Simulation summary

According to r²SCAN, orthorhombic Sn2Pd2Rh (space group Cmc2_1) has an interband ε2 (0.5 eV) of 72, an interband ε2 (0.75 eV) of 43, an interband ε2 (1 eV) of 23, an interband ε2 (1.25 eV) of 22, an interband ε2 (1.5 eV) of 24 and an interband ε2 (2 eV) of 19. At the r²SCAN level, tetragonal Nb2TaSi2 (space group P4/mbm) shows an interband ε2 (3 eV) of 15 and an interband ε2 (5 eV) of 11.